First-principles data

AM05 run on NbMoN₂ (P3m1, #156) finished: density of electronic states g(E) within roughly 0.2 eV on either side of the Fermi level = 0.332 states/eV per atom